First-principles data

## Sc3AlO (space group Pm-3m), -3% biaxial strain parallel to (111)
DFT (PBEsol) results
cell volume per atom: 15.7 Å³/atom

## Hg7Cu (space group Fmmm)
PET-OMat-S (machine-learned potential) results
minimum optical phonon frequency ω_min at the Γ point (imaginary modes negative): -28.30 cm⁻¹